* one added water molecule (whole or as two hydroxyls) in amorphous In-Zn oxide (In:Zn = 1:3), at a site beside a void where it rests at charge 0 as two hydroxyls, with O bonded to Zn at 2.00 Å, Zn at 2.20 Å, In at 2.30 Å, and O bonded to Zn at 2.04 Å, Zn at 2.15 Å, Zn at 2.19 Å: HSE06 (relaxed in HSE06) (remark: a learned potential made the glass; not checked against measurements, and a related check on crystals missed; one site in one model; includes a lasting rearrangement of the glass) energy as two hydroxyls less that as the whole molecule -0.09 eV